Simulation summary

When WC [P-6m2, hexagonal] (WC structure, strained along the (10-10) normal, in-plane lattice vectors fixed) is calculated with r²SCAN, the d(W–C) of the most stretched bond at tensile strain ε = 0% is 2.199 Å, the d(W–C) of the most stretched bond at tensile strain ε = 1.2% is 2.212 Å, the d(W–C) of the most stretched bond at tensile strain ε = 3% is 2.233 Å, the d(W–C) of the most stretched bond at tensile strain ε = 6% is 2.270 Å, the d(W–C) of the most stretched bond at tensile strain ε = 9% is 2.312 Å and the d(W–C) of the most stretched bond at tensile strain ε = 12% is 2.360 Å.